[r2SCAN] aluminum at the Σ11 [1-10](332) symmetrical tilt grain boundary in body-centered cubic molybdenum, substituting for Mo, 1.07 solute atoms per nm²: minimum Al–Mo separation = 2.55 Å, Bader charge of the Al solute = 1.05 e, normal expansion relative to the clean grain boundary = -0.02 Å